Simulation summary

With WC, we obtain for Ba2CuO2F2 (space group #139) a B0 of 91 GPa.
With DFT-PBEsol, we obtain for TiZr4Zn3 (space group P4/mmm) a mean atomic volume of 18.3 A^3/atom.
With r²SCAN+D3(BJ)-ATM, we obtain for Y2SiMoO8 (space group #82) a formation enthalpy of -3.21 eV per atom.
Calculations on chromium cadmium indium fluoride (CrCdInF6) (space group #149) (on the lattice of MoCdInF6) with LAK yield a calculated bandgap energy of 2.73 eV.
With DFT-r2SCAN, we obtain for ordered Hf0.5Ti0.5O2 (space group #141) (remark: without LO-TO splitting) a highest Γ-point phonon frequency of 930 cm-1.
Calculations on ordered Rb0.5Li0.5O (space group #194) with DFT-HSE06 yield a calculated bandgap energy of 3.12 eV.
With PBEsol+SOC, we obtain for sodium magnesium indium selenide (NaMg2InSe4) (space group #121) (remark: doubtful: it includes the strain energy of another functional's geometry) a formation enthalpy of -0.97 eV per atom.
Calculations on L11 PtCu (space group #166) (at 6 GPa) with DFT-r2SCAN (remark: without LO-TO splitting) yield a highest Γ-point phonon frequency of 255 cm-1.
With OFR2, we obtain for La4Rh4PbSi3 (space group I4mm) a DOS near EF (about ±0.4 eV) of 0.905 states/eV per atom.
With DFT-HSE06, we obtain for barium chromium niobium oxide (Ba2CrNbO6) (space group #225) (remark: not the ground state) a mean atomic volume of 12.9 A^3/atom.
With DFT-r2SCAN, we obtain for Ga2SeTe2 (space group #9) an average electronic part of the relative permittivity of 7.975 and an orientationally averaged refractive index in the long-wavelength limit of 2.824.
With DFT-PBEsol, we obtain for ScCuSe2 (space group P-421m) (on the lattice of ScCuS2) (remark: without LO-TO splitting) a highest Γ-point phonon frequency of 325 cm-1.
With MACE-MPA-0 (machine-learned potential), we obtain for calcium gold arsenide (Ca2AuAs) (space group #160) a B0 of 35 GPa.
Calculations on lead tin sulfide (PbSnS2) (space group #59) with DFT-r2SCAN yield a mean atomic volume of 26.3 A^3/atom.
With OFR2, we obtain for Ni5Au (space group P4/mmm) a formation enthalpy of 0.09 eV per atom.
With r²SCAN+D3(BJ), we obtain for ZrTiTe6 (space group Pm) a DOS near EF (about ±0.4 eV) of 0.280 states/eV per atom, a highest Gamma-point phonon wavenumber of the calculated cell of 258.0 cm-1 and a mixing enthalpy with respect to P21/m ZrTe3 and P21/m TiTe3 of 4.781 meV atom⁻¹.
Calculations on Mg2Cd3Se2S3 (space group #8) with PET-OMat-S (machine-learned potential) yield a mean atomic volume of 26.3 A^3/atom.
Calculations on magnesium strontium sulfide (Mg2SrS3) (space group #164) with DFT-PBEsol yield a calculated bandgap energy of 2.41 eV.
With SCAN+rVV10, we obtain for C15 TaV2 (space group #227) (+1.6% biaxial strain in the (111) plane) a DOS near EF (about ±0.2 eV) of 1.388 states/eV per atom, an energy relative to the unstrained structure of 2.405 meV atom⁻¹ and a mean in-plane normal stress in the tension-positive convention of 2.792 GPa.
Calculations on wurtzite zinc sulphide (-1.2% uniaxial strain along [11-20]) with DFT-r2SCAN yield an a of 3.807 Å, a unit cell dimension c of 6.256 Å, a density ρ of 4.157 g/cc, an average nearest-neighbour interatomic distance of 2.328 Å, a minimum first-shell distance around S of 2.328 Å and a longest S bond length in the first coordination shell of 2.333 Å. When unstrained ZnS (wurtzite 2H, P63mc) is measured, the density is 4.09 g/cm³ (X-ray density). When unstrained ZnS (wurtzite, P63mc) is measured, a = 3.823, c = 6.256 Å.
With DFT-HSE06, we obtain for copper cadmium scandium sulfide (CuCdScS3) (space group #8) a lowest optical phonon frequency at Γ (imaginary shown as negative) of 59.22 cm-1.
Calculations on Y2HfZrN2O4 (space group C2) (on the lattice of La2HfZrN2O4) with DFT-PBEsol yield a lowest optical phonon frequency at Γ (imaginary shown as negative) of 53.38 cm-1, an average electronic part of the relative permittivity of 6.130 and an orientationally averaged refractive index in the long-wavelength limit of 2.476.
With DFT-r2SCAN, we obtain for CuAl3P2Se2 (space group #115) (+2% biaxial strain in the (001) plane) (remark: without LO-TO splitting) a highest Γ-point phonon frequency of 438 cm-1.
With DFT-HSE06, we obtain for LaCuSeTe (space group #166) a mean atomic volume of 27.6 A^3/atom.
With DFT-r2SCAN, we obtain for Ta5VC3 (space group P3m1) a formation enthalpy of -0.68 eV per atom.
With DFT-PBEsol, we obtain for the Pd-Pt-Ag compound Pd5PtAg2 (space group #10) an aggregate compressional wave velocity VP of 4.523 km/s, a shear sound speed (polycrystalline) of 2.100 km/s and a Debye temperature (elastic) of 285.2 K.
With DFT-HSE06, we obtain for Ag2HgSnSTe3 (space group Cm) (at 6 GPa) a calculated Eg^dir of 1.056 eV.
With DFT-PBEsol, we obtain for In2Ga2Sb3As (space group #5) a mean atomic volume of 29.8 A^3/atom.
Calculations on NaAg2ScCl6 (space group R-3) (+2% uniaxial strain along [1-100]) with DFT-r2SCAN yield a ⟨ε⊥⟩ of -0.697 %.
With DFT-HSE06, we obtain for Cs2LiAgThO4 (space group #8) a formation enthalpy of -1.98 eV per atom.
Calculations on the W-Pt compound WPt3 (space group #139) with DFT-PBEsol yield a formation enthalpy of -0.28 eV per atom.
With DD-RSH-CAM, we obtain for Ti2Pt2GeSi (space group R3m) (-0.75% uniaxial strain along [0001]) a calculated Eg^dir of 1.836 eV.